Computed values

r2SCAN+U predicts that Cs2V2HF5 (P4/mmm) has a density of 4.99 g/cm³ and an energy above competing phases of 43 meV/atom.

r²SCAN predicts that Sn (tin) (I4/mmm) has a density of 5.26 g/cm³, a cohesive energy of 3.18 eV/atom and a states at Fermi level of 0.025 per eV per atom. Experimentally, Sn (I41/amd) has a cohesive energy of 3.12 eV per atom (sublimation energy). Experimentally, Sn (white tin (β, body-centred tetragonal), I41/amd) has a density of 7.3 g/cm³.

r2SCAN+rVV10 predicts that CsCu3Se3 (Pm-3n) has a density of 5.95 g/cm³, a cohesive energy of 3.59 eV/atom and a states at Fermi level of 0.643 per eV per atom.

GGA-PBE predicts that Mg3W2B10 (Cmmm) has a density of 6.76 g/cm³, a cohesive energy of 5.80 eV/atom and a states at Fermi level of 0.20 per eV per atom.

r²SCAN predicts that Na8Ta2S9 (P-1) (no spin) has a density of 2.86 g/cm³ and a cohesive energy of 4.01 eV/atom.

r2SCAN+U predicts that Na2Mn3F12 (P312) has a density of 3.50 g/cm³ and an energy above competing phases of 36 meV/atom.

r²SCAN gives K2CO3 (P63/mmc) a density of 2.35 g/cm³, an energy above competing phases of 15 meV/atom and a cohesive energy of 4.87 eV/atom. Experiment gives K2CO3 (monoclinic, P21/c) a density of 2.43 g/cm³ (given as specific gravity).

r²SCAN predicts that Rh2O3 (rhodium sesquioxide) (P2_1/m) has a density of 6.95 g/cm³, an energy above competing phases of 172 meV/atom and a cohesive energy of 4.60 eV/atom. As measured, Rh2O3 (phase not stated) has a density of 8.2 g/cm³.

r²SCAN predicts that K2Mn5As4 (P-4m2) has a density of 4.32 g/cm³, an energy above competing phases of 8 meV/atom and a cohesive energy of 3.22 eV/atom.

r²SCAN predicts that Na2CuFe2O6 (C2) has a density of 4.37 g/cm³, an energy above competing phases of 44 meV/atom and a cohesive energy of 4.38 eV/atom.

r2SCAN+rVV10 gives Rb3SbBrCl5 (P1) (no spin) a density of 3.06 g/cm³ and a cohesive energy of 3.08 eV/atom.

r2SCAN+rVV10 gives WF3 (tungsten trifluoride) (P6_3/mcm) (no spin) a density of 7.18 g/cm³, a cohesive energy of 4.48 eV/atom and a states at Fermi level of 0.947 per eV per atom.

r2SCAN+rVV10 gives LaAgZnAs2 (P3m1) a density of 6.82 g/cm³, an energy above competing phases of 29 meV/atom and a cohesive energy of 3.85 eV/atom.

GGA-PBE gives Li5SiN3 (C222_1) a density of 2.21 g/cm³ and a cohesive energy of 3.89 eV/atom. Measurements on Li5SiN3 (cubic, Ia-3) find a density of 2.21 g/cm³ (X-ray).

r²SCAN predicts that LiV2O4 spinel has a density of 4.15 g/cm³, an energy above competing phases of 8 meV/atom, a cohesive energy of 5.80 eV/atom and a states at Fermi level of 0.15 per eV per atom.

r²SCAN gives Ca16Pd3SnO24 (P-1) a density of 4.31 g/cm³, an energy above competing phases of 26 meV/atom and a cohesive energy of 5.27 eV/atom.

GGA-PBE gives Tl2ZrCl6 (thallium zirconium chloride) (Fm-3m) a density of 4.34 g/cm³, an energy above competing phases of -51 meV/atom and a cohesive energy of 3.64 eV/atom. As measured, it has a density of 4.65 g/cm³.

LDA predicts that CoSe (cobalt(II) selenide) (P6_3/mmc) has a density of 8.46 g/cm³ and a states at Fermi level of 0.86 per eV per atom. As measured, it has a density of 7.65 g/cm³ (hexagonal, 298 K).

r²SCAN predicts that TlFe(SeO4)2 (P-3m1) has a density of 4.58 g/cm³ and a cohesive energy of 3.78 eV/atom.

r²SCAN gives KZnP (P6_3/mmc) a density of 3.10 g/cm³ and a cohesive energy of 2.50 eV/atom.

r2SCAN+rVV10 predicts that NaLiS (P4/nmm) has a density of 1.99 g/cm³, an energy above competing phases of -16 meV/atom and a cohesive energy of 3.35 eV/atom.

r2SCAN+rVV10 predicts that K2SO4 (P-3m1) has a density of 2.66 g/cm³, an energy above competing phases of 32 meV/atom and a cohesive energy of 4.40 eV/atom. As measured, K2SO4 (Pnma) has a density of 2660 kg/m³ (323 to 373 K).

r²SCAN predicts that NaGa2AlF6 (Fm-3m) has a density of 3.79 g/cm³, an energy above competing phases of 177 meV/atom and a cohesive energy of 4.33 eV/atom.

r²SCAN gives Sc4Ni4Si7 (I4/mmm) a density of 4.80 g/cm³, an energy above competing phases of 57 meV/atom, a cohesive energy of 5.24 eV/atom and a states at Fermi level of 0.33 per eV per atom.